[r²SCAN+SOC] GaMn5V6 (Immm): magnetic anisotropy constant = 0.064 MJ/m³, magnetic anisotropy energy = 0.0060 meV per magnetic atom
[r²SCAN+rVV10] Ga2PdBa8 (C2/m): quadrupole coupling size (Ga) = 10.7 MHz, highest NQR line (Ga) = 5.52 MHz
[HSE06] Pb2Cs2SeS2 (C2/m): calculated band gap = 1.43 eV
[r²SCAN with HSE06 band edges] tantalum/Ga2AsSb (001) interface (remark: this method failed a lab check: a barrier's change between two contacts on one III–V crystal; this method failed a lab check: a barrier's change between two nitrides or other such compounds on Si or Ge): electron barrier = 0.22 eV, hole barrier = 0.19 eV
[HSE06] ZrRhNaO4 (Imma), Rh-on-Na antisite (Rh_Na): transition level above valence band (-2/-4) = 2.66 eV, transition level below conduction band (-2/-4) = 0.42 eV
[r²SCAN+SOC] ZnNiCo2C (P4/mmm): magnetic anisotropy constant = 1.27 MJ/m³, magnetic anisotropy energy = 0.21 meV per magnetic atom
[HSE06+SOC] Ba2Y3Si2O8F5 (Pba2), electrons: Seebeck coefficient at 600 K (doping 1e+21 per cm³) = -11 μV/K
[r2SCAN] GaZn2Sr8 (C2/m): quadrupole coupling size (Ga) = 13.0 MHz, highest NQR line (Ga) = 6.87 MHz
[HSE06] amorphous HfSiO4, Ni on Si's site (remark: this method missed its lab check; a learned potential made the glass; only 3 of 6 sites gave a value): standard deviation over sites of the vertical level above valence band (charge -1 to 0) = 0.23 eV
[r²SCAN with HSE06 band edges] BaZn2(PO4)2 (P21/c), La on Ba's site, in the growth that favours it most (remark: further charges may be stable): formation energy with Fermi level in mid gap = 0.22 eV
[r2SCAN] Ir2Al3 (P-3m1): field gradient Vzz (Ir) = -1.91 ×10²¹ V/m², field gradient's asymmetry (Ir) = 0.00, quadrupole coupling size (Ir) = 37.8 MHz, highest NQR line (Ir) = 18.9 MHz
[r2SCAN] YSbO4 (C2/c): hole polaron mass = 17 m_e
[r²SCAN+SOC] Pt4Pd4Ir (I4/mmm): orbital moments (spins along c, Ir) = 0.245 μB, orbital moments (spins along c, Pd) = 0.006 μB, orbital moments (spins along c, Pt) = 0.120 μB, orbital moments (spins along a, Ir) = 0.162 μB, orbital moments (spins along a, Pd) = 0.015 μB, orbital moments (spins along a, Pt) = 0.118 μB
[r²SCAN+SOC] Co15Mn2La2 (R-3m): orbital moments (spins along c, La) = -0.021 μB, orbital moments (spins along c, Mn) = 0.023 μB, orbital moments (spins along a, La) = -0.024 μB, orbital moments (spins along a, Mn) = 0.007 μB
[r²SCAN+SOC] D024 Pt3Zr, free carriers (electrons) (remark: The undoped crystal's own electrons and holes change the coefficient by 10 μV/K or more up to 10²¹ per cm³ at 300 K, up to 10²¹ at 600 K and up to 10²¹ at 900 K, and the second set's often at heavier doping and lower temperature too. Those values, of which some even have their sign reversed, hang on the overlap, and on giving electrons and holes the same relaxation time): Seebeck coefficient at 900 K (doping 1e+18 per cm³) = 2 μV/K, Seebeck coefficient at 900 K (doping 1e+19 per cm³) = 2 μV/K, Seebeck coefficient at 900 K (doping 1e+20 per cm³) = 1 μV/K
[r2SCAN] AuCuMg4La2 (Amm2): quadrupole coupling size (Au) = 427 MHz, highest NQR line (Au) = 213 MHz
[r²SCAN with HSE06 band edges] Aurivillius-phase Nb2Bi2SrO9 (Cmc2_1), Nb vacancy (V_Nb): transition level above valence band (+1/0) = 0.77 eV
[HSE06] CdAc2K3O6 (C2/m): sizes of the largest moments within atomic spheres (O) = 0.36 μB
[r2SCAN] Au2Cu5Pt (I4/mmm), 197Au Mössbauer resonance: quadrupole splitting (Au) = 1.04 mm/s, field gradient Vzz (Au) = 9.85 ×10²¹ V/m², field gradient's asymmetry (Au) = 0.00
[r2SCAN] Ti3VAl2 (Cmmm): spin wave stiffness = 1030 meV Å², exchange stiffness = 3.5 pJ/m
[r2SCAN] Na3DyBi2S6 (C2/m) (remark: 4f levels left out): calculated band gap with spin-orbit coupling = 1.81 eV, calculated least direct gap with spin-orbit coupling = 1.99 eV
[HSE06] N-Si glass (42.9 at.% Si, balance N), Si-site Cr (Cr_Si), mean over sites (remark: this method missed its lab check in oxides; a learned potential made the glass; only 1 of 6 sites gave a value): vertical level above valence band (charge +1 to +2) = -0.29 eV, vertical level below conduction band (charge +1 to +2) = 4.48 eV
[r2SCAN] IrNi5Hf2 (Pbam): quadrupole coupling size (Ir) = 299 MHz, highest NQR line (Ir) = 151 MHz
[r²SCAN with HSE06 band edges] WLu6O12 (R-3), W-on-Lu antisite (W_Lu) (remark: further charges may be stable): emission width at 300 K (hole capture at charge +2) = 0.64 eV